First-principles data

- a-SiO2 (4.1 OH/nm²), band of the C-H stretch of CH3 bonded to C (one mode per cell) at the reacting site before the step O-H* + O-Hf(NEtMe)3* → (O)2Hf(NEtMe)2* + HNEtMe (earlier: Hf(NEtMe)4 binds at O-H and loses NEtMe as HNEtMe), 1.5 nm² cell: PBEsol (remark: such values missed their lab check in r2SCAN+rVV10; one small patch, and a learned potential made the glass) harmonic vibrational wavenumber ν̃ 3006 cm^-1